{"formula": "Si3N4/Al0.25Ga0.75N (polar faces)", "case": "Ga dangling bond (backed by three N) (charge +1; 1.1 Å into the Al0.25Ga0.75N from the interface at the metal face (0001) of Al0.25Ga0.75N; nearest its centre are Ga at 0.0 Å, N at 1.9 Å and N at 1.9 Å) in a stack", "xc": "PBEsol on HSE06 geometries", "remark": "atoms' shifts narrowly missed their lab check; one small model of the interface", "change in initial-state Al 2p binding energy caused by the defect at one atom 2.9 Å from its centre [eV]": 0.58, "change in initial-state Ga 2p binding energy caused by the defect at one atom 2.9 Å from its centre [eV]": 0.54, "change in initial-state Ga 2p binding energy caused by the defect at one atom 3.1 Å from its centre [eV]": 0.43, "defect-induced Ga 2p core-level binding energy shift (initial-state approximation, single atom at 3.2 Å from the defect centre, lower-valued of 2 groups there) [eV]": 0.38, "initial-state Ga 2p core-electron binding energy shift (ΔCEBE) induced by the defect on one atom lying 3.2 Å from its centre, the higher in value of 2 classes at that radius [eV]": 0.45, "change in initial-state Al 2p binding energy caused by the defect at one atom 3.2 Å from its centre [eV]": 0.37}
{"formula": "amorphous Al2O3 on amorphous In3GaZn2O8", "case": "C on O's site with added H (charge +7; 0.6 Å into the amorphous In3GaZn2O8 from the interface; nearest its centre are O at 0.9 Å, H at 1.1 Å and C at 1.1 Å) in a stack", "xc": "PBEsol on HSE06 geometries", "remark": "atoms' shifts narrowly missed their lab check; one small model of the interface; includes a wider rearrangement of the stack; an unsure alignment; atoms move off their sites", "defect-induced Al 2p core-level binding energy shift (initial-state approximation, single atom at 3.0 Å from the defect centre, lower-valued of 2 groups there) [eV]": 0.75, "initial-state Al 2p core-electron binding energy shift (ΔCEBE) induced by the defect on one atom lying 3.0 Å from its centre, the higher in value of 2 classes at that radius [eV]": 0.84, "change in initial-state O 1s binding energy caused by the defect at one atom 3.0 Å from its centre [eV]": 1.52, "change in initial-state O 1s binding energy caused by the defect at one atom 3.1 Å from its centre [eV]": 1.00, "change in initial-state In 3d binding energy caused by the defect at one atom 3.3 Å from its centre [eV]": 1.19, "change in initial-state O 1s binding energy caused by the defect at one atom 3.3 Å from its centre [eV]": 0.77}